DFT results

Within DFT-LDA, trigonal Bi2STeCl2 (No. 156) is found to have a formation energy of -0.7 eV/atom. Within DFT (PBEsol), In6GaP4As3 (R3m) is found to have a formation energy of -0.2 eV/atom. trigonal ZrSn2O6 (No. 162) was studied in DFT-LDA, where its formation energy equals -2.6 eV/atom. Within r2SCAN meta-GGA, orthorhombic CsVTe3 (No. 20) is found to have a formation energy of -0.7 eV/atom. Within optPBE-vdW, monoclinic Sn4Ge2Si3C3 (No. 8) is found to have a formation energy of 0.6 eV/atom. Within DFT (PBEsol), Au2Sn (Cmc21) is found to have a formation energy of -0.1 eV/atom. Within PET-OMat-S (machine-learned potential), cubic ZnPd3Cu4 (No. 229) is found to have a formation energy of -0.2 eV/atom. Within DFT-LDA, triclinic Si2Sb2Te3Se3 (No. 1) is found to have a formation energy of -0.2 eV/atom.